Calculated properties

* PdThPH (No. 187): r2SCAN volume 16 Å3/atom
* ordered Cs2Te0.5S0.5 (No. 123): r²SCAN+rVV10 volume 50 Å3/atom
* Mn21Nb2C6 (No. 225): r2SCAN volume 11 Å3/atom
* AlCs2P3O10 (No. 14): r2SCAN volume 16 Å3/atom